DFT results

compound; system; method; result
gaseous ZrCp(OMe)3; -; PBE0-D3(BJ); "r_min(Zr–C), centre to ligand 2.534 Å; longest Zr–C distance from central atom to ligand 2.542 Å; Zr-O bond length (central atom to ligand) 1.933 Å; partial charge on the central Zr from IAO population analysis 1.53 e; Bader charge of the central Zr atom 2.51 e"
gaseous ZrCpMe3; name: (cyclopentadienyl)trimethylzirconium; ωB97X-D3(BJ); "shortest center-to-ligand Zr-C distance 2.230 Å; maximum Zr–C distance (central atom to ligand) 2.509 Å; min ∠C-Zr-C 106 °; widest C–Zr–C angle 107 °; smallest C–Zr–Cp(centroid) angle 112 °; widest C-Zr-Cp bond angle 113 °"
gaseous ZrMe4⁺; doublet, cation of: tetramethylzirconium; ωB97X-D3(BJ); "shortest center-to-ligand Zr-C distance 2.152 Å; maximum Zr–C distance (central atom to ligand) 2.551 Å; min ∠C-Zr-C 107 °; widest C–Zr–C angle 112 °"
gaseous ZrCp2(NH2)2; -; PBE0-D3(BJ); "r_min(Zr–C), centre to ligand 2.525 Å; longest Zr–C distance from central atom to ligand 2.554 Å; Zr-N bond length (central atom to ligand) 2.080 Å; partial charge on the central Zr from IAO population analysis 1.34 e; Bader charge of the central Zr atom 2.26 e"